Relaxed structures from a DFT study of the etch step (*N)SiF3 + HCl(g) + NH3(g) → *NH + NH3(g) + SiClF3(g) (HCl breaking the last Si-N back bond, with NH3 as the proton's relay; once the site has reacted with 2 HF) on β-Si3N4(0001) with 6.0 NH2 and 6.0 NH per nm²

They can include metastable forms, forms that only their symmetry keeps from distorting, and reference structures, such as a clean host or a free molecule. Many lattices were held, and may come from another functional. Learned potentials proposed many of the starting structures, and made any amorphous part.

A slab (1 Cl, 3 F, 49 H, 69 N and 45 Si atoms), relaxed in r2SCAN+rVV10 with the first 60 atoms held:
167
Lattice="13.1581 0 0 -6.5791 11.3953 0 0 0 25" pbc="T T F"
H 10.91 0.98 6
H 6.86 1.36 6
H 1.97 1.46 6
H 4.33 4.77 6
H 0.28 5.16 6
H 8.55 5.26 6
H -2.25 8.57 6
H 6.86 8.96 6
H 1.97 9.06 6
H 4.55 1.87 6.36
H -0.66 2.73 6.36
H 9.27 3 6.36
H -2.03 5.66 6.36
H 5.92 6.52 6.36
H 2.69 6.8 6.36
H 4.55 9.46 6.36
H -0.66 10.32 6.36
H -3.89 10.6 6.36
N 8.77 0 7.2
Si 10.49 0.21 7.2
Si 7.73 1.38 7.2
Si 1.52 2.21 7.2
N -0.2 2.39 7.2
N 4.61 2.43 7.2
N 8.75 2.78 7.2
N 2.19 3.8 7.2
Si 3.91 4.01 7.2
Si 1.15 5.18 7.2
Si 8.1 6.01 7.2
N -1.97 6.22 7.2
N 6.38 6.19 7.2
N 2.17 6.58 7.2
N 8.768 7.6 7.2
Si -2.67 7.81 7.2
Si 7.73 8.98 7.2
Si 1.52 9.8 7.2
N -0.2 9.99 7.2
N 4.61 10.02 7.2
N -4.41 10.38 7.2
N 4.39 0 8.65
N 10.98 1.02 8.65
N 1.97 1.37 8.65
N 6.78 1.41 8.65
Si 5.06 1.59 8.65
Si -1.15 2.42 8.65
Si 9.25 3.59 8.65
N -2.19 3.8 8.65
N 4.41 4.82 8.65
N 0.2 5.2 8.65
N 8.55 5.17 8.65
Si -1.52 5.39 8.65
Si 5.43 6.22 8.65
Si 2.67 7.38 8.65
N 4.39 7.6 8.65
N -2.17 8.62 8.65
N 1.97 8.97 8.65
N 6.78 9 8.65
Si 5.06 9.19 8.65
Si -1.15 10.02 8.65
Si -3.91 11.18 8.65
N 8.77 0.01 10.104
Si 10.487 0.2 10.098
Si 7.737 1.396 10.102
Si 1.51 2.213 10.095
N -0.216 2.4 10.092
N 4.637 2.416 10.1
N 8.757 2.801 10.098
Si 3.929 3.995 10.119
Si 1.163 5.18 10.095
Si 8.085 6.005 10.103
N -1.952 6.215 10.101
N 6.355 6.185 10.102
N 2.176 6.592 10.1
N 8.772 7.592 10.123
Si -2.666 7.8 10.108
Si 7.738 8.978 10.101
Si 1.514 9.819 10.091
N -0.212 9.981 10.1
N 4.622 10.011 10.098
N -4.393 10.372 10.095
N 2.206 3.802 10.163
N 10.973 1.009 11.544
N 2.021 1.345 11.459
Si -1.17 2.406 11.541
N 0.219 5.173 11.545
Si 2.652 7.424 11.55
N 2.004 9.011 11.534
N 6.798 1.409 11.554
Si 5.083 1.557 11.552
Si 9.242 3.607 11.559
N 4.408 4.801 11.597
N 8.547 5.189 11.556
Si -1.504 5.383 11.561
Si 5.419 6.213 11.567
N -2.181 8.596 11.566
N 6.801 9.009 11.56
Si 5.081 9.19 11.561
Si -1.146 9.978 11.566
Si -3.89 11.177 11.551
N -2.194 3.8 11.661
N 4.377 7.597 11.68
N -2.173 11.364 11.654
H 2.235 1.975 12.23
N -0.19 2.402 12.938
N 4.531 2.408 12.924
N 8.718 2.747 12.934
N 6.447 6.243 12.931
N 2.064 6.595 12.935
N -0.13 9.928 12.934
N 4.6 10.081 12.941
Si 10.469 0.24 13.015
Si 7.717 1.364 13.033
H 0.429 1.602 13.018
Si 1.155 5.149 12.981
Si 8.143 6.027 13.018
N -1.963 6.256 12.956
Si -2.651 7.822 13.05
Si 7.735 8.976 13.026
Si 1.56 9.813 13.005
N -4.442 10.376 12.964
N 8.771 0.01 13.116
Si 3.97 4.006 13.077
N -4.366 7.618 13.17
N 2.287 3.935 13.436
H 4.16 1.798 13.645
H 2.782 6.616 13.648
H 6.117 6.924 13.616
H 9.418 2.787 13.67
H -2.356 5.646 13.672
H 4.248 9.455 13.661
H -3.791 10.485 13.738
H -0.777 2.443 13.762
H -0.675 9.974 13.791
H 5.631 4.975 14.415
N 8.69 5.201 14.43
N 6.732 8.88 14.445
N 10.865 1.075 14.48
N 6.881 1.43 14.528
H -0.638 4.496 14.467
N 4.634 4.795 14.511
N 0.306 4.863 14.525
N -2.165 8.651 14.488
N 2.111 9.053 14.476
H 6.113 2.083 14.598
H 8.342 4.275 14.632
H 6.155 9.696 14.611
H 1.442 8.366 14.849
H 11.78 1.016 14.906
H -1.313 8.312 14.94
H 6.624 0.56 14.973
Si 1.688 3.513 15.023
H 10.148 1.026 15.192
H 0.271 5.682 15.17
H -2.886 8.671 15.199
H 2.152 9.786 15.184
F 2.861 2.364 15.29
H 4.486 4.165 15.3
H 8.76 5.765 15.266
H 7.27 8.665 15.277
H 3.859 6.179 15.436
H 3.323 7.826 15.376
F 0.521 2.534 15.562
N 3.436 6.986 15.983
F 2.195 4.467 16.226
H 2.458 6.777 16.307
Cl 0.371 7.316 16.491
H 4.017 7.205 16.786

A slab (1 Cl, 3 F, 49 H, 69 N and 45 Si atoms), relaxed in r2SCAN+rVV10 with the first 60 atoms held:
167
Lattice="13.1581 0 0 -6.5791 11.3953 0 0 0 25" pbc="T T F"
H 10.91 0.98 6
H 6.86 1.36 6
H 1.97 1.46 6
H 4.33 4.77 6
H 0.28 5.16 6
H 8.55 5.26 6
H -2.25 8.57 6
H 6.86 8.96 6
H 1.97 9.06 6
H 4.55 1.87 6.36
H -0.66 2.73 6.36
H 9.27 3 6.36
H -2.03 5.66 6.36
H 5.92 6.52 6.36
H 2.69 6.8 6.36
H 4.55 9.46 6.36
H -0.66 10.32 6.36
H -3.89 10.6 6.36
N 8.77 0 7.2
Si 10.49 0.21 7.2
Si 7.73 1.38 7.2
Si 1.52 2.21 7.2
N -0.2 2.39 7.2
N 4.61 2.43 7.2
N 8.75 2.78 7.2
N 2.19 3.8 7.2
Si 3.91 4.01 7.2
Si 1.15 5.18 7.2
Si 8.1 6.01 7.2
N -1.97 6.22 7.2
N 6.38 6.19 7.2
N 2.17 6.58 7.2
N 8.768 7.6 7.2
Si -2.67 7.81 7.2
Si 7.73 8.98 7.2
Si 1.52 9.8 7.2
N -0.2 9.99 7.2
N 4.61 10.02 7.2
N -4.41 10.38 7.2
N 4.39 0 8.65
N 10.98 1.02 8.65
N 1.97 1.37 8.65
N 6.78 1.41 8.65
Si 5.06 1.59 8.65
Si -1.15 2.42 8.65
Si 9.25 3.59 8.65
N -2.19 3.8 8.65
N 4.41 4.82 8.65
N 0.2 5.2 8.65
N 8.55 5.17 8.65
Si -1.52 5.39 8.65
Si 5.43 6.22 8.65
Si 2.67 7.38 8.65
N 4.39 7.6 8.65
N -2.17 8.62 8.65
N 1.97 8.97 8.65
N 6.78 9 8.65
Si 5.06 9.19 8.65
Si -1.15 10.02 8.65
Si -3.91 11.18 8.65
N 8.769 0.009 10.124
Si 10.488 0.202 10.102
Si 7.736 1.399 10.103
Si 1.509 2.211 10.095
N -0.216 2.401 10.095
N 4.634 2.416 10.098
N 8.76 2.798 10.097
Si 3.929 3.997 10.121
Si 1.163 5.184 10.092
Si 8.086 6.004 10.105
N -1.95 6.213 10.1
N 6.355 6.181 10.099
N 2.178 6.593 10.101
N -4.383 7.589 10.118
Si -2.664 7.798 10.106
Si 7.741 8.977 10.101
Si 1.509 9.817 10.095
N -0.213 9.982 10.095
N 4.615 10.011 10.096
N -4.39 10.369 10.09
N 2.204 3.803 10.173
N 2.018 1.339 11.457
Si 5.069 1.549 11.544
Si -1.168 2.412 11.548
N 0.221 5.189 11.545
Si 2.662 7.428 11.548
N 1.973 9 11.549
N 10.971 1.015 11.551
N 6.792 1.421 11.557
Si 9.244 3.608 11.558
N 4.411 4.796 11.602
N 8.54 5.18 11.554
Si -1.51 5.391 11.567
Si 5.424 6.216 11.567
N -2.157 8.586 11.559
N 6.804 9.013 11.55
Si 5.092 9.191 11.556
Si -1.144 9.977 11.565
Si -3.896 11.166 11.555
N -2.192 3.804 11.661
N 4.38 7.599 11.668
N -2.174 11.357 11.651
H 2.256 1.962 12.225
N -0.185 2.447 12.946
N 4.487 2.385 12.912
N 8.746 2.725 12.934
N 6.447 6.255 12.925
N 2.092 6.596 12.945
N -0.135 9.978 12.949
N 4.587 10.084 12.918
Si 10.475 0.237 13.022
Si 7.712 1.367 13.023
H 0.471 1.679 13.039
Si 1.17 5.159 12.964
Si 8.143 6.024 13.023
N -1.981 6.257 12.962
Si -2.67 7.832 13.039
Si 7.725 8.978 13.036
Si 1.561 9.816 13.019
N -4.442 10.374 12.965
Si 3.991 4 13.088
N -4.374 7.616 13.141
N 8.771 0.014 13.18
N 2.303 3.975 13.497
H 4.145 1.765 13.639
H 9.47 2.741 13.649
H -2.442 5.65 13.647
H 2.841 6.566 13.631
H 6.124 6.939 13.611
H -0.5 10.633 13.642
H 4.351 9.468 13.688
H -3.737 10.376 13.702
H -0.764 2.484 13.776
N 6.708 1.289 14.422
H -0.63 4.509 14.418
H 5.731 4.918 14.37
N 8.705 5.199 14.423
N -2.271 8.734 14.447
N 6.707 8.889 14.418
N 10.907 1.071 14.482
H 8.379 4.247 14.533
N 4.736 4.741 14.488
N 0.276 4.958 14.501
N 2.125 8.996 14.464
H 6.041 2.03 14.584
H 1.646 8.118 14.632
H -1.303 8.914 14.666
H 6.258 9.75 14.7
H 11.843 0.996 14.859
H 0.131 5.808 15.038
Si 1.767 3.71 15.126
H 10.242 0.939 15.233
H 7.097 8.406 15.233
H 7.177 1.036 15.281
H 4.593 4.14 15.298
H 8.486 5.723 15.276
H 4.363 6.203 15.347
H -2.805 8.485 15.271
H 1.999 9.603 15.269
H 4.014 7.873 15.548
F 0.622 2.707 15.645
F 2.996 2.702 15.56
N 4.339 7.029 16.024
F 2.146 4.855 16.211
H 5.358 7.114 16.394
H 3.708 6.795 16.786
Cl 7.171 6.878 16.905

A slab (1 Cl, 3 F, 49 H, 69 N and 45 Si atoms), relaxed in r2SCAN+rVV10 with the first 60 atoms held:
167
Lattice="13.1581 0 0 -6.5791 11.3953 0 0 0 25" pbc="T T F"
H 10.91 0.98 6
H 6.86 1.36 6
H 1.97 1.46 6
H 4.33 4.77 6
H 0.28 5.16 6
H 8.55 5.26 6
H -2.25 8.57 6
H 6.86 8.96 6
H 1.97 9.06 6
H 4.55 1.87 6.36
H -0.66 2.73 6.36
H 9.27 3 6.36
H -2.03 5.66 6.36
H 5.92 6.52 6.36
H 2.69 6.8 6.36
H 4.55 9.46 6.36
H -0.66 10.32 6.36
H -3.89 10.6 6.36
N 8.77 0 7.2
Si 10.49 0.21 7.2
Si 7.73 1.38 7.2
Si 1.52 2.21 7.2
N -0.2 2.39 7.2
N 4.61 2.43 7.2
N 8.75 2.78 7.2
N 2.19 3.8 7.2
Si 3.91 4.01 7.2
Si 1.15 5.18 7.2
Si 8.1 6.01 7.2
N -1.97 6.22 7.2
N 6.38 6.19 7.2
N 2.17 6.58 7.2
N 8.768 7.6 7.2
Si -2.67 7.81 7.2
Si 7.73 8.98 7.2
Si 1.52 9.8 7.2
N -0.2 9.99 7.2
N 4.61 10.02 7.2
N -4.41 10.38 7.2
N 4.39 0 8.65
N 10.98 1.02 8.65
N 1.97 1.37 8.65
N 6.78 1.41 8.65
Si 5.06 1.59 8.65
Si -1.15 2.42 8.65
Si 9.25 3.59 8.65
N -2.19 3.8 8.65
N 4.41 4.82 8.65
N 0.2 5.2 8.65
N 8.55 5.17 8.65
Si -1.52 5.39 8.65
Si 5.43 6.22 8.65
Si 2.67 7.38 8.65
N 4.39 7.6 8.65
N -2.17 8.62 8.65
N 1.97 8.97 8.65
N 6.78 9 8.65
Si 5.06 9.19 8.65
Si -1.15 10.02 8.65
Si -3.91 11.18 8.65
N 8.78 0.014 10.115
Si 10.5 0.203 10.112
Si 7.743 1.398 10.101
Si 1.511 2.216 10.088
N -0.217 2.413 10.105
N 4.629 2.418 10.092
N 8.77 2.799 10.103
N 2.199 3.806 10.143
Si 3.919 3.994 10.102
Si 1.163 5.19 10.09
Si 8.084 5.998 10.105
N -1.96 6.207 10.098
N 6.352 6.167 10.109
N 2.174 6.598 10.108
N 8.769 7.583 10.11
Si -2.673 7.795 10.099
Si 7.734 8.97 10.108
Si 1.514 9.82 10.102
N -0.211 9.985 10.088
N 4.626 10.012 10.106
N -4.398 10.364 10.085
N 2.002 1.34 11.447
N 6.793 1.43 11.549
Si 5.075 1.544 11.531
N 0.216 5.193 11.545
N -2.174 8.587 11.547
Si -1.16 9.979 11.544
Si -3.902 11.174 11.537
N 11.003 1.003 11.579
Si -1.151 2.414 11.563
Si 9.245 3.603 11.571
N 4.39 4.784 11.591
N 8.537 5.177 11.562
Si -1.51 5.397 11.565
Si 5.405 6.204 11.568
Si 2.656 7.446 11.559
N 4.38 7.59 11.64
N 1.966 9.012 11.557
N 6.809 8.987 11.57
Si 5.095 9.176 11.565
N -2.184 11.362 11.619
N -2.181 3.8 11.695
H 2.174 1.941 12.247
N 4.508 2.366 12.916
N 8.723 2.736 12.95
N -0.175 9.978 12.921
N 4.589 10.043 12.945
N -4.443 10.386 12.939
Si 10.465 0.191 13.034
H 0.307 1.422 13.019
Si 7.709 1.353 13.019
N -0.172 2.328 13.046
Si 3.872 3.927 12.994
Si 1.19 5.209 12.95
Si 8.119 6.028 13.019
N 6.41 6.194 12.958
N -1.987 6.261 12.961
N 2.106 6.62 12.959
Si -2.678 7.84 13.031
Si 1.511 9.818 13.049
N 8.767 0.007 13.114
N -4.384 7.604 13.127
Si 7.744 8.994 13.062
N 2.214 3.897 13.316
H 4.111 1.725 13.596
H -2.485 5.653 13.616
H 9.452 2.729 13.661
H 5.975 6.728 13.716
H -3.819 10.507 13.732
H -0.572 10.556 13.657
H -0.909 2.235 13.752
H 2.737 6.775 13.753
H 4.544 9.446 13.77
H 5.691 4.684 14.266
H -0.767 4.781 14.349
N 6.753 1.244 14.439
N 0.243 4.826 14.429
N 8.695 5.213 14.43
N -2.281 8.729 14.443
N 10.859 1.021 14.505
N 4.703 4.533 14.497
F 2.063 1.71 14.601
H 8.385 4.267 14.608
N 1.766 9.107 14.578
N 6.971 9.115 14.573
H 6.081 1.934 14.734
Si 1.274 3.165 14.663
H 1.305 8.215 14.703
H -1.321 8.857 14.727
H 6.54 10.009 14.769
H 4.388 5.449 14.903
H 11.754 0.933 14.969
H 6.395 8.388 14.988
H 2.693 9.008 14.978
H 7.167 0.745 15.214
H 10.13 0.936 15.203
H 4.634 3.791 15.236
H 0.452 5.426 15.225
H -2.9 8.594 15.231
H 8.677 5.774 15.273
Cl 4.336 7.375 15.463
F 0.065 2.552 15.597
F 2.115 3.82 15.915
H 3.723 1.796 16.157
N 4.443 2.423 16.509
H 5.117 1.863 17.019
H 3.966 3.015 17.183

A slab (3 F, 45 H, 68 N and 45 Si atoms), relaxed in r2SCAN+rVV10 with the first 60 atoms held:
161
Lattice="13.1581 0 0 -6.5791 11.3953 0 0 0 25" pbc="T T F"
H 10.91 0.98 6
H 6.86 1.36 6
H 1.97 1.46 6
H 4.33 4.77 6
H 0.28 5.16 6
H 8.55 5.26 6
H -2.25 8.57 6
H 6.86 8.96 6
H 1.97 9.06 6
H 4.55 1.87 6.36
H -0.66 2.73 6.36
H 9.27 3 6.36
H -2.03 5.66 6.36
H 5.92 6.52 6.36
H 2.69 6.8 6.36
H 4.55 9.46 6.36
H -0.66 10.32 6.36
H -3.89 10.6 6.36
N 8.77 0 7.2
Si 10.49 0.21 7.2
Si 7.73 1.38 7.2
Si 1.52 2.21 7.2
N -0.2 2.39 7.2
N 4.61 2.43 7.2
N 8.75 2.78 7.2
N 2.19 3.8 7.2
Si 3.91 4.01 7.2
Si 1.15 5.18 7.2
Si 8.1 6.01 7.2
N -1.97 6.22 7.2
N 6.38 6.19 7.2
N 2.17 6.58 7.2
N 8.768 7.6 7.2
Si -2.67 7.81 7.2
Si 7.73 8.98 7.2
Si 1.52 9.8 7.2
N -0.2 9.99 7.2
N 4.61 10.02 7.2
N -4.41 10.38 7.2
N 4.39 0 8.65
N 10.98 1.02 8.65
N 1.97 1.37 8.65
N 6.78 1.41 8.65
Si 5.06 1.59 8.65
Si -1.15 2.42 8.65
Si 9.25 3.59 8.65
N -2.19 3.8 8.65
N 4.41 4.82 8.65
N 0.2 5.2 8.65
N 8.55 5.17 8.65
Si -1.52 5.39 8.65
Si 5.43 6.22 8.65
Si 2.67 7.38 8.65
N 4.39 7.6 8.65
N -2.17 8.62 8.65
N 1.97 8.97 8.65
N 6.78 9 8.65
Si 5.06 9.19 8.65
Si -1.15 10.02 8.65
Si -3.91 11.18 8.65
N 8.774 0.008 10.13
Si 10.495 0.201 10.109
Si 7.737 1.396 10.104
Si 1.516 2.216 10.091
N -0.214 2.405 10.1
N 4.631 2.416 10.096
N 8.768 2.795 10.1
N 2.2 3.806 10.139
Si 3.924 3.996 10.112
Si 1.165 5.186 10.086
Si 8.084 6.002 10.104
N -1.96 6.211 10.096
N 6.356 6.177 10.102
N 2.174 6.596 10.102
N 8.773 7.589 10.125
Si -2.667 7.8 10.104
Si 7.738 8.977 10.102
Si 1.509 9.814 10.1
N -0.215 9.989 10.095
N 4.621 10.011 10.1
N -4.391 10.37 10.093
N 2.012 1.348 11.454
N 0.211 5.195 11.535
N 10.996 1.003 11.571
N 6.792 1.427 11.556
Si 5.068 1.574 11.558
Si -1.15 2.409 11.554
Si 9.253 3.601 11.562
N 4.392 4.794 11.58
N 8.553 5.179 11.555
Si -1.51 5.393 11.558
Si 5.411 6.195 11.568
Si 2.662 7.421 11.559
N -2.163 8.594 11.557
N 1.963 8.991 11.553
N 6.801 8.997 11.556
Si 5.086 9.176 11.558
Si -1.154 9.994 11.561
Si -3.901 11.18 11.553
N -2.177 3.797 11.683
N 4.382 7.591 11.657
N -2.18 11.376 11.656
H 2.197 1.971 12.239
N 4.531 2.423 12.94
N 8.748 2.726 12.939
Si 1.186 5.166 12.938
N 6.44 6.219 12.929
N -0.15 9.985 12.943
N 4.587 10.05 12.939
N -4.459 10.37 12.947
Si 10.468 0.206 13.029
H 0.322 1.433 13.01
Si 7.713 1.363 13.02
N -0.18 2.326 13.019
Si 8.13 6.022 13.012
N -1.992 6.253 12.954
N 2.12 6.584 12.962
Si -2.664 7.837 13.035
Si 7.728 8.971 13.03
Si 1.542 9.807 13.025
Si 3.91 4.012 13.064
N 8.764 0.006 13.162
N -4.369 7.608 13.174
N 2.213 3.866 13.298
H 4.095 1.794 13.611
H -2.479 5.641 13.612
H 2.905 6.482 13.612
H 6.086 6.867 13.633
H 4.208 9.416 13.643
H -0.515 10.63 13.644
H -0.896 2.253 13.744
H 9.473 2.738 13.652
H -3.847 10.509 13.747
N 6.724 1.294 14.427
H -0.762 4.707 14.35
N 0.245 4.804 14.426
N 4.421 4.918 14.435
N 8.7 5.186 14.419
N -2.228 8.72 14.446
N 6.733 8.863 14.438
N 2.13 9.015 14.44
N 10.878 1.026 14.501
F 2.087 1.694 14.595
H 6.03 2.015 14.573
H 8.33 4.258 14.579
H 5.406 5.084 14.579
H 1.831 8.073 14.639
H -1.248 8.871 14.634
H 6.098 9.631 14.61
Si 1.334 3.155 14.678
H 11.784 0.956 14.949
H 10.158 0.971 15.209
H 0.423 5.437 15.201
H 7.185 1.034 15.288
H 3.939 4.667 15.291
H 8.655 5.739 15.266
H -2.729 8.456 15.283
H 7.242 8.633 15.281
H 2.159 9.586 15.274
F 0.099 2.542 15.584
F 2.152 3.808 15.939

A slab (1 Cl, 3 F, 49 H, 69 N and 45 Si atoms), relaxed in r2SCAN+rVV10 with the first 60 atoms held:
167
Lattice="13.1581 0 0 -6.5791 11.3953 0 0 0 25" pbc="T T F"
H 10.91 0.98 6
H 6.86 1.36 6
H 1.97 1.46 6
H 4.33 4.77 6
H 0.28 5.16 6
H 8.55 5.26 6
H -2.25 8.57 6
H 6.86 8.96 6
H 1.97 9.06 6
H 4.55 1.87 6.36
H -0.66 2.73 6.36
H 9.27 3 6.36
H -2.03 5.66 6.36
H 5.92 6.52 6.36
H 2.69 6.8 6.36
H 4.55 9.46 6.36
H -0.66 10.32 6.36
H -3.89 10.6 6.36
N 8.77 0 7.2
Si 10.49 0.21 7.2
Si 7.73 1.38 7.2
Si 1.52 2.21 7.2
N -0.2 2.39 7.2
N 4.61 2.43 7.2
N 8.75 2.78 7.2
N 2.19 3.8 7.2
Si 3.91 4.01 7.2
Si 1.15 5.18 7.2
Si 8.1 6.01 7.2
N -1.97 6.22 7.2
N 6.38 6.19 7.2
N 2.17 6.58 7.2
N 8.768 7.6 7.2
Si -2.67 7.81 7.2
Si 7.73 8.98 7.2
Si 1.52 9.8 7.2
N -0.2 9.99 7.2
N 4.61 10.02 7.2
N -4.41 10.38 7.2
N 4.39 0 8.65
N 10.98 1.02 8.65
N 1.97 1.37 8.65
N 6.78 1.41 8.65
Si 5.06 1.59 8.65
Si -1.15 2.42 8.65
Si 9.25 3.59 8.65
N -2.19 3.8 8.65
N 4.41 4.82 8.65
N 0.2 5.2 8.65
N 8.55 5.17 8.65
Si -1.52 5.39 8.65
Si 5.43 6.22 8.65
Si 2.67 7.38 8.65
N 4.39 7.6 8.65
N -2.17 8.62 8.65
N 1.97 8.97 8.65
N 6.78 9 8.65
Si 5.06 9.19 8.65
Si -1.15 10.02 8.65
Si -3.91 11.18 8.65
N 8.778 0.014 10.114
Si 10.498 0.203 10.111
Si 7.743 1.398 10.1
Si 1.51 2.216 10.088
N -0.217 2.412 10.104
N 4.63 2.418 10.092
N 8.769 2.8 10.103
N 2.199 3.807 10.146
Si 3.92 3.994 10.102
Si 1.163 5.191 10.091
Si 8.084 5.999 10.105
N -1.96 6.207 10.099
N 6.353 6.169 10.108
N 2.174 6.598 10.108
N 8.769 7.583 10.112
Si -2.672 7.794 10.1
Si 7.735 8.971 10.108
Si 1.513 9.821 10.101
N -0.211 9.985 10.088
N 4.625 10.012 10.105
N -4.397 10.365 10.085
N 2.003 1.341 11.446
N 6.793 1.43 11.549
Si 5.076 1.543 11.53
N 0.218 5.194 11.548
N -2.172 8.585 11.548
Si -1.159 9.978 11.545
Si -3.9 11.175 11.536
N 10.999 1.004 11.576
Si -1.152 2.411 11.563
Si 9.245 3.603 11.572
N 4.393 4.785 11.59
N 8.536 5.178 11.564
Si -1.51 5.396 11.567
Si 5.405 6.207 11.565
Si 2.656 7.448 11.557
N 4.38 7.592 11.637
N 1.966 9.014 11.556
N 6.809 8.991 11.57
Si 5.095 9.178 11.564
N -2.182 11.362 11.619
N -2.181 3.799 11.694
H 2.169 1.94 12.25
N 4.507 2.364 12.914
N -0.172 9.981 12.922
N 4.587 10.044 12.944
N -4.439 10.39 12.941
Si 10.466 0.193 13.033
H 0.312 1.437 13.033
Si 7.711 1.354 13.019
N -0.174 2.338 13.037
N 8.725 2.737 12.952
Si 3.883 3.929 12.997
Si 1.193 5.211 12.953
Si 8.116 6.032 13.018
N 6.408 6.203 12.954
N -1.989 6.259 12.962
N 2.107 6.624 12.958
Si -2.678 7.84 13.032
Si 1.514 9.819 13.048
N 8.769 0.008 13.115
N -4.384 7.607 13.129
Si 7.745 8.999 13.063
N 2.227 3.911 13.339
H 4.105 1.724 13.593
H -2.484 5.652 13.621
H 9.458 2.721 13.659
H 5.972 6.736 13.713
H 2.743 6.775 13.747
H -3.806 10.499 13.728
H -0.565 10.57 13.651
H -0.899 2.267 13.756
H 4.552 9.451 13.772
H 5.711 4.686 14.258
N 6.75 1.24 14.436
H -0.754 4.766 14.361
N 0.255 4.841 14.442
N 8.676 5.215 14.435
N -2.276 8.732 14.442
N 10.858 1.024 14.504
N 4.724 4.532 14.494
F 2.095 1.744 14.641
H 8.374 4.263 14.592
N 1.772 9.104 14.575
N 6.973 9.126 14.573
H 6.077 1.93 14.73
Si 1.311 3.2 14.705
H 1.307 8.213 14.695
H -1.313 8.866 14.711
H 6.552 10.025 14.768
H 4.41 5.448 14.902
H 11.76 0.947 14.96
H 6.388 8.404 14.986
H 2.7 8.997 14.973
H 7.163 0.741 15.212
H 10.138 0.912 15.207
H 4.66 3.792 15.236
H 0.444 5.469 15.221
H -2.88 8.578 15.238
H 8.604 5.768 15.281
Cl 4.358 7.373 15.466
F 0.087 2.574 15.605
F 2.137 3.862 15.955
H 3.767 1.802 16.175
N 4.475 2.444 16.521
H 5.161 1.901 17.034
H 3.99 3.034 17.191

A slab (3 F, 45 H, 68 N and 45 Si atoms), relaxed in r2SCAN+rVV10 with the first 60 atoms held:
161
Lattice="13.1581 0 0 -6.5791 11.3953 0 0 0 25" pbc="T T F"
H 10.91 0.98 6
H 6.86 1.36 6
H 1.97 1.46 6
H 4.33 4.77 6
H 0.28 5.16 6
H 8.55 5.26 6
H -2.25 8.57 6
H 6.86 8.96 6
H 1.97 9.06 6
H 4.55 1.87 6.36
H -0.66 2.73 6.36
H 9.27 3 6.36
H -2.03 5.66 6.36
H 5.92 6.52 6.36
H 2.69 6.8 6.36
H 4.55 9.46 6.36
H -0.66 10.32 6.36
H -3.89 10.6 6.36
N 8.77 0 7.2
Si 10.49 0.21 7.2
Si 7.73 1.38 7.2
Si 1.52 2.21 7.2
N -0.2 2.39 7.2
N 4.61 2.43 7.2
N 8.75 2.78 7.2
N 2.19 3.8 7.2
Si 3.91 4.01 7.2
Si 1.15 5.18 7.2
Si 8.1 6.01 7.2
N -1.97 6.22 7.2
N 6.38 6.19 7.2
N 2.17 6.58 7.2
N 8.768 7.6 7.2
Si -2.67 7.81 7.2
Si 7.73 8.98 7.2
Si 1.52 9.8 7.2
N -0.2 9.99 7.2
N 4.61 10.02 7.2
N -4.41 10.38 7.2
N 4.39 0 8.65
N 10.98 1.02 8.65
N 1.97 1.37 8.65
N 6.78 1.41 8.65
Si 5.06 1.59 8.65
Si -1.15 2.42 8.65
Si 9.25 3.59 8.65
N -2.19 3.8 8.65
N 4.41 4.82 8.65
N 0.2 5.2 8.65
N 8.55 5.17 8.65
Si -1.52 5.39 8.65
Si 5.43 6.22 8.65
Si 2.67 7.38 8.65
N 4.39 7.6 8.65
N -2.17 8.62 8.65
N 1.97 8.97 8.65
N 6.78 9 8.65
Si 5.06 9.19 8.65
Si -1.15 10.02 8.65
Si -3.91 11.18 8.65
N 8.775 0.008 10.13
Si 10.496 0.201 10.109
Si 7.737 1.396 10.104
Si 1.516 2.216 10.09
N -0.214 2.405 10.1
N 4.631 2.416 10.096
N 8.769 2.795 10.1
N 2.2 3.806 10.138
Si 3.924 3.996 10.112
Si 1.165 5.186 10.086
Si 8.084 6.002 10.104
N -1.961 6.211 10.096
N 6.356 6.177 10.102
N 2.174 6.596 10.102
N 8.773 7.589 10.125
Si -2.667 7.8 10.104
Si 7.738 8.977 10.102
Si 1.509 9.814 10.1
N -0.215 9.989 10.095
N 4.621 10.011 10.1
N -4.391 10.369 10.093
N 2.012 1.348 11.454
N 0.211 5.196 11.535
N 10.997 1.003 11.572
N 6.792 1.427 11.556
Si 5.067 1.574 11.558
Si -1.149 2.41 11.555
Si 9.253 3.601 11.562
N 4.392 4.794 11.58
N 8.553 5.178 11.555
Si -1.51 5.394 11.558
Si 5.411 6.195 11.568
Si 2.662 7.421 11.559
N -2.163 8.594 11.557
N 1.963 8.991 11.553
N 6.801 8.997 11.556
Si 5.086 9.176 11.558
Si -1.154 9.994 11.561
Si -3.901 11.18 11.553
N -2.177 3.797 11.683
N 4.381 7.591 11.657
N -2.18 11.376 11.656
H 2.198 1.971 12.238
N 4.53 2.422 12.94
N 8.748 2.725 12.939
Si 1.186 5.166 12.938
N 6.44 6.219 12.929
N -0.15 9.986 12.943
N 4.587 10.05 12.939
N -4.46 10.37 12.947
Si 10.468 0.205 13.03
H 0.322 1.432 13.01
Si 7.713 1.363 13.019
N -0.178 2.325 13.021
Si 8.13 6.022 13.012
N -1.992 6.253 12.954
N 2.12 6.584 12.962
Si -2.664 7.838 13.035
Si 7.728 8.97 13.03
Si 1.542 9.807 13.025
Si 3.909 4.012 13.064
N 8.765 0.006 13.162
N -4.369 7.608 13.174
N 2.212 3.865 13.296
H 4.093 1.794 13.61
H -2.481 5.641 13.611
H 2.904 6.482 13.613
H 6.086 6.868 13.633
H 4.208 9.416 13.644
H -0.515 10.632 13.643
H -0.896 2.251 13.744
H 9.474 2.737 13.651
H -3.851 10.512 13.748
H -0.764 4.708 14.348
N 6.723 1.295 14.426
N 0.243 4.801 14.424
N 4.42 4.917 14.436
N 8.7 5.185 14.419
N -2.228 8.72 14.446
N 6.733 8.863 14.438
N 2.13 9.015 14.44
N 10.878 1.026 14.502
F 2.081 1.689 14.587
H 6.028 2.015 14.569
H 8.331 4.257 14.577
H 5.405 5.083 14.58
H 1.828 8.073 14.638
H -1.247 8.873 14.632
H 6.099 9.631 14.612
Si 1.329 3.151 14.672
H 11.784 0.956 14.95
H 10.158 0.97 15.209
H 0.424 5.431 15.202
H 7.186 1.04 15.289
H 3.938 4.665 15.291
H 8.654 5.737 15.266
H -2.727 8.454 15.284
H 7.243 8.631 15.281
H 2.152 9.585 15.274
F 0.096 2.538 15.582
F 2.15 3.801 15.934
